When Al2 B1 Ga1 Sb4 [Cm] is calculated with PET-MAD-S 1.6 (machine-learned potential), the bulk elastic modulus is 60 GPa.
We ran GGA-PBE on S2 Se1 Sn3 [P3̄m1] (remark: without LO-TO splitting) and found that its highest phonon wavenumber at q = 0 (without LO–TO splitting) is 217 cm^-1.